Computed values

compound	case	theory	result
gaseous V(O)Et3	name: triethyloxovanadium	ωB97M-V//ωB97X-D3(BJ)	weight of C-centered 2p orbitals in the vertical-ionization hole orbital 56 %; weight of V-centered 3d orbitals in the vertical-ionization hole orbital 24 %; weight of H-centered 1s orbitals in the vertical-ionization hole orbital 12 %; r<sub>rms</sub> of the orbital vacated on vertical ionisation 1.5 angstrom
gaseous Nb(tBu)F4	name: (tert-butyl)tetrafluoroniobium	ωB97M-V//ωB97X-D3(BJ)	weight of C-centered 2p orbitals in the vertical-ionization hole orbital 49 %; weight of Nb-centered 4d orbitals in the vertical-ionization hole orbital 22 %; weight of H-centered 1s orbitals in the vertical-ionization hole orbital 16 %; weight of F-centered 2p orbitals in the vertical-ionization hole orbital 6 %; r<sub>rms</sub> of the orbital vacated on vertical ionisation 1.9 angstrom